{"formula": "Eu4As2O", "sg": "I4/mmm, no. 139", "xc": "PBEsol+U", "density of electronic states g(E) within roughly 0.4 eV on either side of the Fermi level [states/eV per atom]": 0.086, "spin polarisation near the Fermi level [%]": 94.12, "largest atomic spin magnetic moment [Bohr magnetons]": 6.754}
{"formula": "LaSc2Si", "sg": "Cmcm, no. 63", "xc": "HSE06", "remark": "doubtful: it includes the strain energy of another functional's geometry", "ΔH_f [eV per atom]": -0.51}
{"formula": "TaTiRu2", "sg": "Pmma, no. 51", "case": "superlattice with 1/1 periodicity", "xc": "PBEsol", "mean atomic volume [Å³ per atom]": 15.0}
{"formula": "zirconium digermanide", "sg": "Fddd, no. 70", "xc": "LDA", "density of electronic states g(E) within roughly 0.4 eV on either side of the Fermi level [states/eV per atom]": 0.367}
{"formula": "LuHBr2", "sg": "P63/mmc, no. 194", "xc": "PET-OMAD-S+D3(BJ) (machine-learned potential)", "compression modulus [GPa]": 36}
{"formula": "FePd2Ag", "sg": "P4/mmm, no. 123", "xc": "PBEsol+DMFT", "largest persistent d-electron local moment in the paramagnet [Bohr magnetons]": 2.844, "max. instantaneous d moment [Bohr magnetons]": 2.978}
{"formula": "AuIn", "sg": "P63/mmc, no. 194", "xc": "RPA@r²SCAN", "ΔH_f [eV per atom]": -0.22, "lab value": "AuIn (phase not stated): formation enthalpy -10.8 kcal/mol (298.15 K)"}
{"formula": "CrCu3", "sg": "Pm-3m, no. 221", "xc": "rMS-RPBEl", "remark": "not the ground state; doubtful", "mean atomic volume [Å³ per atom]": 12.6}
{"formula": "Mn2CoNiSi2", "sg": "P21/c, no. 14", "case": "superlattice with 2/2 periodicity", "xc": "r2SCAN", "net spin moment [μB per atom]": 1.15}
{"formula": "Mn2CoRhZn4", "sg": "P4/mmm, no. 123", "case": "superlattice with 1/1 periodicity", "xc": "HSE06", "remark": "doubtful: it includes the strain energy of another functional's geometry", "ΔH_f [eV per atom]": -0.21}
{"formula": "LaAu2Sn2", "sg": "P4/nmm, no. 129", "xc": "PET-MAD-S 1.6 (machine-learned potential)", "maximum zone-centre phonon frequency ω_max of the modelled cell [cm^-1]": 191.0}
{"formula": "Ag4Pb2Se3S3", "sg": "Cm, no. 8", "case": "superlattice with 1/1 periodicity", "xc": "MACE-MPA-0 (machine-learned potential)", "Voigt–Reuss–Hill shear modulus [GPa]": 7.31, "Hill Young's modulus E_H [GPa]": 20.81, "maximum zone-centre phonon frequency ω_max of the modelled cell [cm^-1]": 244.9, "Hill-averaged Poisson ratio": 0.422, "longitudinal wave speed c_L in a polycrystal [km s⁻¹]": 3.045, "transverse elastic wave velocity in the polycrystal [km s⁻¹]": 1.115}
{"formula": "ordered W0.5Mo0.5Ru", "sg": "P4/mmm, no. 123", "xc": "WC", "remark": "doubtful: it includes the strain energy of another functional's geometry", "ΔH_f [eV per atom]": 0.06}
{"formula": "YSn", "sg": "Cmcm, no. 63", "xc": "vdW-DF-C09", "density of electronic states g(E) within roughly 0.4 eV on either side of the Fermi level [states/eV per atom]": 0.564}
{"formula": "LaYOs4", "sg": "Pmma, no. 51", "case": "superlattice with 2/2 periodicity", "xc": "HSE06", "ΔH_f [eV per atom]": -0.10}
{"formula": "PuGaSn", "sg": "P6/mmm, no. 191", "case": "superlattice with 1/1 periodicity", "xc": "PET-OMat-S (machine-learned potential)", "stiffness matrix element C44 [GPa]": 39.10, "Hill-averaged Poisson ratio": 0.364}